First-principles data

PBEsol ΔSCF on r2SCAN+rVV10 geometries run on Si(100)-(2×1), with one H on each dimer atom, C atom (in C5HCuF6O2; bonded to O and 2 C; one of 2 alike) of the adsorbed product of the step Si-H* + Cu(hfac)2 → Si-Cu(hfac)* + Hhfac, coverage 0.85 per nm² (remark: not checked against measurements; the product may have lower forms; less sure, as electrons probably drifted into a level that the hole pulls down) finished: C 1s chemical shift referenced to the carbon atom bonded to 4 H in the free CH4 molecule = 0.83 eV